DFT results

r²SCAN with a full core hole predicts that an O atom (neighbours Zn at 2.00 Å (which has 4 O), Zn at 2.02 Å (4 O), In at 2.21 Å (5 O), In at 2.34 Å (6 O)) in a-InGaZnO (In:Ga:Zn = 1:1:4) (no defects, quench #5, broadening = 1 eV, energy calibrated to expt. ZnO peak) (remark: not checked against measurements; a learned potential made the glass) has a cross section at the 1st of 2 maxima in the O K-edge NEXAFS spectrum of 1.18 Mb and an O K-edge absorption cross section at the 2nd of 2 peaks of 0.78 Mb.
LAK with a full core hole on r²SCAN geometries gives an O atom (of a hydroxyl; neighbours Zn at 2.01 Å (which has 4 O), In at 2.21 Å (5 O), Zn at 2.23 Å (4 O); H at 0.971 Å; 0.97 Å from the defect) at interstitial H (charge +1; as a hydroxyl; nearest metals Zn at 2.4 Å, In at 2.5 Å, Zn at 2.6 Å, Ga at 2.8 Å and Zn at 3.5 Å) in a-InGaZnO (In:Ga:Zn = 1:3:2) (smeared by 1 eV, energy axis anchored to the peak position measured for ZnO) (remark: not checked against measurements; a learned potential made the glass) a cross section at the 1st of 3 maxima in the O K-edge NEXAFS spectrum of 1.35 Mb, an O K-edge absorption cross section at the 2nd of 3 peaks of 0.67 Mb and an O K-edge XAS peak height (absolute cross section, 3rd of 3 peaks) of 0.68 Mb.
LAK with a full core hole on r²SCAN geometries predicts that an O atom (of a hydroxyl; neighbours In at 2.14 Å (which has 6 O), In at 2.25 Å (6 O), In at 2.30 Å (6 O); H at 0.989 Å; 0.99 Å from the defect) at interstitial H (charge +1; as a hydroxyl; nearest metals In at 2.4 Å, In at 2.6 Å, In at 2.7 Å, In at 2.8 Å and In at 3.1 Å) in a-InGaZnO (In:Ga:Zn = 10:1:1) (smeared by 1 eV, energy axis anchored to the peak position measured for ZnO) (remark: not checked against measurements; a learned potential made the glass) has a cross section at the 1st of 3 maxima in the O K-edge NEXAFS spectrum of 1.13 Mb, an O K-edge absorption cross section at the 2nd of 3 peaks of 0.91 Mb and an O K-edge XAS peak height (absolute cross section, 3rd of 3 peaks) of 0.81 Mb.
r²SCAN with a full core hole predicts that an O atom (neighbours In at 2.12 Å (which has 6 O), In at 2.24 Å (6 O), In at 2.24 Å (6 O), Zn at 2.48 Å (5 O)) in a-InGaZnO (In:Ga:Zn = 5:1:3) (no defects, quench #6, broadening = 1 eV, energy calibrated to expt. ZnO peak) (remark: not checked against measurements; a learned potential made the glass) has a cross section at the 1st of 4 maxima in the O K-edge NEXAFS spectrum of 1.16 Mb, an O K-edge absorption cross section at the 2nd of 4 peaks of 0.63 Mb, an O K-edge XAS peak height (absolute cross section, 3rd of 4 peaks) of 0.64 Mb and an O K-edge absorption cross section at the 4th of 4 peaks of 0.38 Mb.
r²SCAN with half a core hole gives an O atom (neighbours Zn at 1.88 Å (which has 3 O), Zn at 1.95 Å (5 O), Zn at 2.03 Å (4 O), In at 2.18 Å (5 O)) in a-InGaZnO (In:Ga:Zn = 5:1:6) (no defects, quench #5, broadening = 1 eV, energy calibrated to expt. ZnO peak) (remark: not checked against measurements; a learned potential made the glass) a cross section at the 1st of 4 maxima in the O K-edge NEXAFS spectrum of 0.60 Mb, an O K-edge absorption cross section at the 2nd of 4 peaks of 0.96 Mb, an O K-edge XAS peak height (absolute cross section, 3rd of 4 peaks) of 1.03 Mb and an O K-edge absorption cross section at the 4th of 4 peaks of 0.51 Mb.
r²SCAN with half a core hole predicts that an O atom (neighbours Ga at 1.85 Å (which has 4 O), Zn at 2.06 Å (5 O), In at 2.18 Å (5 O); 1.74 Å from the defect) at an O vacancy (charge +2; the missing O was bonded to 2 In and 2 Zn; nearest metals In at 2.0 Å, Zn at 2.5 Å, In at 2.6 Å, Zn at 3.1 Å and Zn at 3.3 Å) in amorphous InGaZnO4 of low density (5.53 g/cm³) (1 eV broadening, energy scale calibrated to ZnO's measured peak) (remark: not checked against measurements; a learned potential made the glass; includes a lasting rearrangement of the glass) has a cross section at the 1st of 3 maxima in the O K-edge NEXAFS spectrum of 1.35 Mb, an O K-edge absorption cross section at the 2nd of 3 peaks of 0.60 Mb and an O K-edge XAS peak height (absolute cross section, 3rd of 3 peaks) of 0.54 Mb.
r²SCAN with half a core hole predicts that an O atom (neighbours Ga at 1.89 Å (which has 3 O), Zn at 1.93 Å (4 O), In at 2.11 Å (5 O); 3.18 Å from the defect) at an O vacancy (charge 0; the missing O was bonded to 2 In, 1 Ga and 1 Zn; nearest metals Zn at 1.7 Å, Ga at 1.7 Å, In at 2.6 Å, In at 3.0 Å and In at 3.7 Å) in a-InGaZnO (In:Ga:Zn = 3:2:1) (smeared by 1 eV, energy axis anchored to the peak position measured for ZnO) (remark: not checked against measurements; a learned potential made the glass) has a cross section at the 1st of 4 maxima in the O K-edge NEXAFS spectrum of 0.78 Mb, an O K-edge absorption cross section at the 2nd of 4 peaks of 0.72 Mb, an O K-edge XAS peak height (absolute cross section, 3rd of 4 peaks) of 0.87 Mb and an O K-edge absorption cross section at the 4th of 4 peaks of 0.52 Mb.
r²SCAN with a full core hole predicts that an O atom (neighbours Ga at 1.82 Å (which has 4 O), Ga at 1.95 Å (5 O), Zn at 1.98 Å (4 O)) in amorphous Ga-Zn oxide (Ga:Zn = 2:1) (defect-free, quenched sample 4, 1 eV broadening, energy scale calibrated to ZnO's measured peak) (remark: not checked against measurements; a learned potential made the glass) has a cross section at the 1st of 2 maxima in the O K-edge NEXAFS spectrum of 1.04 Mb and an O K-edge absorption cross section at the 2nd of 2 peaks of 0.80 Mb.
r²SCAN with half a core hole predicts that an O atom (neighbours In at 2.15 Å (which has 5 O), In at 2.22 Å (6 O), In at 2.23 Å (5 O), In at 2.33 Å (6 O)) in In2O3 in the amorphous phase (no defects, quench #5, broadening = 1 eV, energy calibrated to expt. ZnO peak) (remark: not checked against measurements; a learned potential made the glass) has a cross section at the 1st of 4 maxima in the O K-edge NEXAFS spectrum of 1.39 Mb, an O K-edge absorption cross section at the 2nd of 4 peaks of 1.01 Mb, an O K-edge XAS peak height (absolute cross section, 3rd of 4 peaks) of 0.78 Mb and an O K-edge absorption cross section at the 4th of 4 peaks of 0.60 Mb.
r²SCAN with half a core hole gives an O atom (neighbours Ga at 1.86 Å (which has 4 O), Ga at 1.87 Å (4 O), In at 2.17 Å (6 O)) in a-InGaZnO (In:Ga:Zn = 2:2:1) (no defects, quench #8, broadening = 1 eV, energy calibrated to expt. ZnO peak) (remark: not checked against measurements; a learned potential made the glass) a cross section at the 1st of 2 maxima in the O K-edge NEXAFS spectrum of 1.19 Mb and an O K-edge absorption cross section at the 2nd of 2 peaks of 1.19 Mb.
LAK with a full core hole on r²SCAN geometries gives an O atom (neighbours Ga at 1.84 Å (which has 4 O), Zn at 1.89 Å (4 O), Zn at 1.94 Å (4 O)) in amorphous oxide of Ga and Zn in the atomic ratio 1:2 (no defects, quench #5, broadening = 1 eV, energy calibrated to expt. ZnO peak) (remark: not checked against measurements; a learned potential made the glass) a cross section at the 1st of 3 maxima in the O K-edge NEXAFS spectrum of 0.99 Mb, an O K-edge absorption cross section at the 2nd of 3 peaks of 1.06 Mb and an O K-edge XAS peak height (absolute cross section, 3rd of 3 peaks) of 0.42 Mb.
LAK with a full core hole on r²SCAN geometries gives an O atom (neighbours Ga at 2.04 Å (which has 5 O), In at 2.14 Å (5 O), Zn at 2.18 Å (4 O), In at 2.29 Å (6 O); 2.96 Å from the defect) at an O vacancy (charge +2; the missing O was bonded to 4 In; nearest metals In at 2.2 Å, In at 2.6 Å, In at 2.7 Å, In at 3.1 Å and In at 3.6 Å) in a-InGaZnO (In:Ga:Zn = 3:1:1) (smeared by 1 eV, energy axis anchored to the peak position measured for ZnO) (remark: not checked against measurements; a learned potential made the glass) a cross section at the 1st of 3 maxima in the O K-edge NEXAFS spectrum of 1.24 Mb, an O K-edge absorption cross section at the 2nd of 3 peaks of 0.71 Mb and an O K-edge XAS peak height (absolute cross section, 3rd of 3 peaks) of 0.33 Mb.
LAK with a full core hole on r²SCAN geometries predicts that an O atom (neighbours Zn at 1.92 Å (which has 4 O), Zn at 2.00 Å (4 O), In at 2.05 Å (6 O)) in a-InGaZnO (In:Ga:Zn = 2:1:2) (no defects, quench #7, broadening = 1 eV, energy calibrated to expt. ZnO peak) (remark: not checked against measurements; a learned potential made the glass) has a cross section at the 1st of 4 maxima in the O K-edge NEXAFS spectrum of 0.68 Mb, an O K-edge absorption cross section at the 2nd of 4 peaks of 0.67 Mb, an O K-edge XAS peak height (absolute cross section, 3rd of 4 peaks) of 0.66 Mb and an O K-edge absorption cross section at the 4th of 4 peaks of 0.54 Mb.
r²SCAN with half a core hole gives an O atom (neighbours Ga at 1.83 Å (which has 4 O), Zn at 1.96 Å (4 O), In at 2.10 Å (5 O)) in a-InGaZnO (In:Ga:Zn = 4:2:3) (no defects, quench #6, broadening = 1 eV, energy calibrated to expt. ZnO peak) (remark: not checked against measurements; a learned potential made the glass) a cross section at the 1st of 4 maxima in the O K-edge NEXAFS spectrum of 1.34 Mb, an O K-edge absorption cross section at the 2nd of 4 peaks of 0.96 Mb, an O K-edge XAS peak height (absolute cross section, 3rd of 4 peaks) of 0.60 Mb and an O K-edge absorption cross section at the 4th of 4 peaks of 0.45 Mb.
LAK with a full core hole on r²SCAN geometries gives an O atom (of a hydroxyl; neighbours Ga at 1.93 Å (which has 5 O), Zn at 2.02 Å (5 O), Zn at 2.14 Å (4 O); H at 0.983 Å; 0.98 Å from the defect) at interstitial H (charge +1; as a hydroxyl; nearest metals Zn at 2.3 Å, Ga at 2.6 Å, Ga at 2.6 Å, Zn at 2.6 Å and Zn at 2.7 Å) in amorphous oxide of Ga and Zn in the atomic ratio 1:1 (smeared by 1 eV, energy axis anchored to the peak position measured for ZnO) (remark: not checked against measurements; a learned potential made the glass) a cross section at the 1st of 2 maxima in the O K-edge NEXAFS spectrum of 1.09 Mb and an O K-edge absorption cross section at the 2nd of 2 peaks of 1.36 Mb.
r²SCAN with half a core hole predicts that an O atom (neighbours In at 2.06 Å (which has 5 O), In at 2.09 Å (5 O), In at 2.13 Å (5 O)) in amorphous oxide of In and Zn in the atomic ratio 2:1 (no defects, quench #8, broadening = 1 eV, energy calibrated to expt. ZnO peak) (remark: not checked against measurements; a learned potential made the glass) has a cross section at the 1st of 2 maxima in the O K-edge NEXAFS spectrum of 0.96 Mb and an O K-edge absorption cross section at the 2nd of 2 peaks of 0.95 Mb.